RPBE on r2SCAN geometries gives cadmium impurity atoms dissolved in Os-Al compound OsAl [Pm-3m] (rich limits set by the pure elements or spontaneous vacancies, ignoring other compounds) (remark: the same calculation in r2SCAN missed its lab check; this route is in doubt) an Os-rich equilibrium activation enthalpy of diffusion via V_Os, with its most stable site as the zero of energy of 3.86 eV, an equilibrium Ea for Al-vacancy-assisted diffusion from the ground-state site, Os-rich of 6.54 eV, an equilibrium Ea for Os-vacancy-assisted diffusion from the ground-state site, Al-rich of 3.14 eV and an Al-rich equilibrium activation enthalpy of diffusion via V_Al, with its most stable site as the zero of energy of 8.72 eV.